substrate-free HfO₂ film 4 cation layers thick, cut parallel to the (001) plane of the tetragonal P42/nmc crystal, hkl in the 3.6 × 3.6 × 5.2 Å cell setting, O → 2 F substitution at a coverage of 2 per 25 Å² on each surface
functional: PBEsol on r²SCAN+rVV10 geometries
remark: not checked against measurements; the film left that phase as it relaxed, and what it became depends on the search; the bare film is only metastable
reaction energy ΔEr of the pristine film with HF, releasing H₂O, per O replaced by 2 F (negative if favourable): -2.196 eV

the reaction NiCp(NO)(g) + 5/2 [AlH(CH3)2]2(g) → NiAl(s) + AlCp(g) + 3 Al(CH3)3(g) + HCHO(g) + 3 H2(g) + 1/2 N2(g)
functional: optB88-vdW//rev-vdW-DF2
remark: this method missed its lab check, putting depositions too far uphill
reaction energy from total electronic energies: 0.52 eV
free energy of reaction, ΔGr, at 200 °C and a partial pressure of 1 bar for each gas: -3.13 eV
free energy of reaction, ΔGr, at 300 °C and a partial pressure of 1 bar for each gas: -3.81 eV
free energy of reaction, ΔGr, at 400 °C and a partial pressure of 1 bar for each gas: -4.49 eV